NiSi2 (Fm-3m), dissolved K, rich limits set by the pure elements or spontaneous vacancies, ignoring other compounds | r²SCAN (remark: this method missed its lab check) | equilibrium activation energy of diffusion by Si vacancies, from its most stable site (Ni-rich) 0.47 eV | equilibrium activation energy of diffusion by Si vacancies, from its most stable site (Si-rich) 0.64 eV